Simulation summary

Crystal	Functional	Unrelaxed work of separation [J/m²]	Spacing [Å]	Work function of the contact [eV]	Change of vacuum level on adding the sheet [eV]
single-layer HfS2/Td-WTe2	r2SCAN+rVV10	0.253	3.337	4.658	0.480